{"formula": "ordered Hf0.5Ti0.5GeO4", "sg": "I-4", "xc": "PBEsol+DMFT", "largest lasting moment of a d shell in the paramagnet [μB]": 0.000, "largest instantaneous moment of a d shell [μB]": 1.149}
{"formula": "Co2GeS4", "sg": "I-42m", "case": "in the unit cell of Mn2GeS4", "xc": "PBEsol+DMFT", "largest lasting moment of a d shell in the paramagnet [μB]": 2.645, "largest instantaneous moment of a d shell [μB]": 2.728}
{"formula": "FeGa2Si", "sg": "P63/mmc", "case": "-2.4% biaxial strain in the (0001) plane", "xc": "PBEsol+DMFT", "largest lasting moment of a d shell in the paramagnet [μB]": 0.161, "largest instantaneous moment of a d shell [μB]": 1.626, "mass enhancement of the quasiparticles": 1.170}
{"formula": "ZnRh2", "sg": "Fd-3m", "xc": "PBEsol+DMFT", "largest lasting moment of a d shell in the paramagnet [μB]": 0.142, "largest instantaneous moment of a d shell [μB]": 1.212, "mass enhancement of the quasiparticles": 1.230}
{"formula": "VFe3", "sg": "Pm-3m", "case": "-0.5% axial strain in the [111] direction", "xc": "PBEsol+DMFT", "largest lasting moment of a d shell in the paramagnet [μB]": 1.002, "largest instantaneous moment of a d shell [μB]": 2.065, "mass enhancement of the quasiparticles": 2.432}
{"formula": "FePt2Ni2", "sg": "C2/m", "xc": "PBEsol+DMFT", "largest lasting moment of a d shell in the paramagnet [μB]": 2.562, "largest instantaneous moment of a d shell [μB]": 2.791}
{"formula": "TiAgAl2", "sg": "Fm-3m", "xc": "PBEsol+DMFT", "largest lasting moment of a d shell in the paramagnet [μB]": 0.660, "largest instantaneous moment of a d shell [μB]": 1.803, "mass enhancement of the quasiparticles": 1.516}
{"formula": "Ti2AlC", "sg": "R-3m", "case": "-1% (11-20) biaxial strain", "xc": "PBEsol+DMFT", "largest lasting moment of a d shell in the paramagnet [μB]": 0.039, "largest instantaneous moment of a d shell [μB]": 1.550, "mass enhancement of the quasiparticles": 1.097}